TaN(001)/a-Al<sub>2</sub>O<sub>3</sub>/TaN(001) MIM structure with 4.8 added oxygen atoms per nm², O atom (bonded to 3 Al at 1.75 to 1.80 Å; 2.6 Å from the defect's centre; 4.3 Å into the amorphous Al2O3 from the electrode's outer plane) at interstitial F (2.0 Å into the amorphous Al2O3 from the electrode's outer plane) in a stack by LAK ΔSCF on r²SCAN geometries (remark: atoms' shifts narrowly missed their lab check; one small model of the interface; the stack has a lower, rebuilt form; the shift's zero is unsure by a few tenths of an eV) -> O 1s core-level shift relative to the mean binding energy 3 to 5.5 Å from the metal in defect-free amorphous Al<sub>2</sub>O<sub>3</sub> 0.69 eV
amorphous ternary oxide containing gallium and zinc in a mole ratio of 5 to 1, O atom (neighbours Ga at 1.82 Å (which has 4 O), Ga at 1.84 Å (4 O), Zn at 1.99 Å (4 O)), defect-free, quenched sample 5 by r²SCAN ΔSCF (remark: not checked against measurements; a learned potential made the glass) -> oxygen 1s core-level binding energy minus its mean value in the film without defects 0.05 eV
adsorbate-free Cu(111), O atom (bonded to C and Si; one of 3 alike) of intact adsorbed Si(OEt)4, coverage 0.67 per nm² by RPBE ΔSCF on r²SCAN+rVV10 geometries (remark: not checked against measurements) -> core-level O 1s binding-energy shift (relative to O bonded to C and Si in gaseous Si(OEt)4, after adding the adsorbate-free surface's work function) -0.19 eV
Mo(110) with half a monolayer of O adsorbed at three-fold hollows in a (2×1) pattern, O atom (bonded to C and Si, and to Mo of the surface; one of 2 alike) of intact adsorbed Si(OEt)4, coverage 0.89 per nm² by RPBE ΔSCF on r²SCAN+rVV10 geometries (remark: not checked against measurements; at best metastable, as a reacted form is lower) -> core-level O 1s binding-energy shift (relative to O bonded to C and Si in gaseous Si(OEt)4, after adding the adsorbate-free surface's work function) 0.16 eV
a-InGaZnO (In:Ga:Zn = 1:1:2), O atom (neighbours Ga at 1.88 Å (which has 4 O), Zn at 1.99 Å (4 O), Zn at 2.01 Å (4 O), Zn at 2.02 Å (4 O); 2.99 Å from the defect) at an O vacancy holding one H (charge +1; as H on metal; the missing O was bonded to 2 Ga and 1 Zn; nearest metals Ga at 1.8 Å, Zn at 2.2 Å, Ga at 2.9 Å, Zn at 3.1 Å and Zn at 3.2 Å) by LAK ΔSCF on r²SCAN geometries (remark: not checked against measurements; a learned potential made the glass; includes a lasting rearrangement of the glass; without the cell's charged background, about 0.2 eV higher per unit of positive charge) -> oxygen 1s core-level binding energy minus its mean value in the film without defects 1.16 eV
amorphous HfO2 on monolayer WSe2, O atom (bonded to 3 Hf at 2.14 to 2.23 Å; 5.1 Å from the defect's centre; 2.8 Å into the amorphous HfO2 from the interface) at interstitial H (charge -1; 1.2 Å into the amorphous HfO2 from the interface) in a stack by HSE06 ΔSCF on HSE06+D3(BJ) geometries (remark: atoms' shifts narrowly missed their lab check; one small model of the interface) -> O 1s CLS vs. the same atom with the defect absent -0.24 eV
amorphous In-Ga oxide (In:Ga = 3:1), O atom (of a hydroxyl; neighbours In at 2.16 Å (which has 6 O), In at 2.24 Å (4 O); H at 0.973 Å; 0.97 Å from the defect) at interstitial H (charge -1; as a hydroxyl; nearest metals In at 2.5 Å, Ga at 2.7 Å, In at 2.8 Å, In at 2.8 Å and In at 3.1 Å) by HSE06 ΔSCF on r²SCAN geometries (remark: a learned potential made the glass; metals trap two of the electrons, and in HSE06 such forms are almost never as stable as charge +1; without the cell's charged background, about 0.2 eV higher per unit of positive charge) -> oxygen 1s core-level binding energy minus its mean value in the film without defects 0.70 eV
HfO<sub>2</sub> on SiO<sub>2</sub>/Si(001), O atom (bonded to 2 Si at 1.60 to 1.68 Å with an angle of 146°; 2.5 Å from the defect's centre; at the Si/SiO2 interface at the channel's upper face) at interstitial H (charge +1; 0.9 Å into the Si from the Si/SiO2 interface at the channel's upper face) in a stack by HSE06 ΔSCF (remark: atoms' shifts narrowly missed their lab check; one small model of the interface) -> O 1s CLS vs. the same atom with the defect absent 0.99 eV
monoclinic zirconia, F substituting for O adjacent to Mg substituting for Zr, charge -1, on the O site with 3 Zr at 2.05 to 2.16 Å, atom: O with 2 Zr at 1.98 to 2.10 Å and 1 Mg at 2.02 Å, 2.0 Å from the defect by r²SCAN ΔSCF (remark: such values missed their lab check) -> oxygen 1s core-electron binding energy minus its value at the same site in the defect-free lattice -0.59 eV, O 1s core-level binding energy shift relative to the average over O sites in the perfect crystal -0.81 eV, initial-state component of the oxygen 1s XPS chemical shift, referenced to the same crystallographic site in the defect-free host -0.68 eV, final-state contribution to the O 1s core-level shift relative to the same site in the perfect crystal 0.09 eV
hydroxylated (111)-oriented slab of bixbyite In<sub>2</sub>O<sub>3</sub> with 3.4 bridged OH groups per nm², O atom (in HO2; bonded to O, and to 2 In of the surface) of the adsorbed product of the step OH* + H2O2 → OOH* + H2O, coverage 0.56 per nm² by HSE06 ΔSCF on r²SCAN+rVV10 geometries (remark: not checked against measurements; the product may have lower forms; less sure, as electrons probably drifted into a level that the hole pulls down) -> O 1s core-level shift (CLS) referenced to the O with H and O as bonded neighbors in isolated gas-phase H<sub>2</sub>O<sub>2</sub> -4.41 eV
(101)-oriented α-cristobalite SiO<sub>2</sub> with a single-silanol surface concentration of 4.9 × 10¹⁴ cm⁻², O atom (in C4H13N2O3Si; bonded to O and C) of the adsorbed product of the step O-SiH(NMe2)2* + O3 → O-SiH(NMe2)(NMeCH2-OOOH)* (earlier: SiH(NMe2)3 binds at O-H and loses NMe2 as HNMe2), coverage 0.61 per nm² by PBEsol ΔSCF on r²SCAN+rVV10 geometries (remark: not checked against measurements; the product may have lower forms; less sure, as electrons probably drifted into a level that the hole pulls down) -> chemical shift ΔE<sub>b</sub> of the oxygen 1s binding energy relative to oxygen bonded to oxygen in O<sub>3</sub> vapour -2.87 eV
amorphous In-Zn oxide (In:Zn = 5:1), O atom (of a hydroxyl; neighbours Zn at 1.97 Å (which has 3 O), In at 2.13 Å (6 O), In at 2.36 Å (6 O); H at 1.048 Å; 1.05 Å from the defect) at interstitial H (charge -1; as a hydroxyl; nearest metals Zn at 2.4 Å, In at 2.6 Å, In at 2.6 Å, In at 2.7 Å and In at 2.9 Å) by LAK ΔSCF on r²SCAN geometries (remark: a learned potential made the glass; metals trap two of the electrons, and in HSE06 such forms are almost never as stable as charge +1; includes a lasting rearrangement of the glass; without the cell's charged background, about 0.2 eV higher per unit of positive charge) -> oxygen 1s core-level binding energy minus its mean value in the film without defects 0.47 eV
amorphous Ga-Zn oxide (Ga:Zn = 1:1), O atom (neighbours Ga at 1.87 Å (which has 4 O), Zn at 1.97 Å (4 O), Zn at 2.05 Å (4 O), Zn at 2.07 Å (4 O)), defect-free, quenched sample 7 by HSE06 ΔSCF on r²SCAN geometries (remark: not checked against measurements; a learned potential made the glass) -> oxygen 1s core-level binding energy minus its mean value in the film without defects 0.27 eV
amorphous ternary oxide containing indium and gallium in a mole ratio of 1 to 2, O atom (neighbours Ga at 1.88 Å (which has 5 O), In at 2.06 Å (6 O), In at 2.17 Å (6 O); 3.12 Å from the defect) at an O vacancy (charge 0; the missing O was bonded to 3 Ga; nearest metals Ga at 1.5 Å, Ga at 1.5 Å, Ga at 2.4 Å, Ga at 3.0 Å and Ga at 3.0 Å) by HSE06 ΔSCF on r²SCAN geometries (remark: not checked against measurements; a learned potential made the glass) -> oxygen 1s core-level binding energy minus its mean value in the film without defects -0.94 eV
amorphous HfO2 between Ti3AlC(001) electrodes, O atom (bonded to 4 Hf at 2.09 to 2.49 Å; 3.9 Å from the defect's centre; 4.2 Å into the amorphous HfO2 from the electrode's outer plane) at interstitial O (1.2 Å outside the electrode's outer plane) in a stack by r²SCAN ΔSCF (remark: atoms' shifts narrowly missed their lab check; one small model of the interface; includes a wider rearrangement of the stack; the stack's own moments are left out) -> O 1s CLS vs. the same atom with the defect absent 0.48 eV
non-crystalline InGaZnO<sub>4</sub>, O atom (neighbours Ga at 1.85 Å (which has 4 O), Zn at 1.99 Å (4 O), Zn at 2.00 Å (4 O), In at 2.44 Å (5 O); 1.94 Å from the defect) at an O vacancy (charge +2; the missing O was bonded to 1 In and 2 Zn; nearest metals Zn at 2.0 Å, In at 2.2 Å, Zn at 2.4 Å, Ga at 2.7 Å and Ga at 2.7 Å) by r²SCAN ΔSCF (remark: not checked against measurements; a learned potential made the glass; without the cell's charged background, about 0.2 eV higher per unit of positive charge) -> oxygen 1s core-level binding energy minus its mean value in the film without defects 0.60 eV